Crystal, Space group, Case, Method, Remark, N↑ − N↓ in the atom's Voronoi cell [electrons]
monoclinic hafnia, P21/c, "interstitial H atom complexed with a Nb atom occupying a Hf lattice site, charge +1, spin 1/2, about C1 symmetry, nucleus: Hf with 7 O at 2.04 to 2.24 Å, 3.52 Å from the atom with the most spin", r2SCAN on HSE06 geometries, -, 0.004
4H-SiC, P63mc, "Mg on Si's site next to Si on C's site, 4H polytype, charge +1, spin 1/2, on the hexagonal site of Si and the quasi-cubic site of C, about Cs symmetry, nucleus: C with 4 Si at 1.88 to 1.90 Å, 3.24 Å from the atom with the most spin, mean of 2 alike", r2SCAN on HSE06 geometries, this charge is never the stable one, 0.062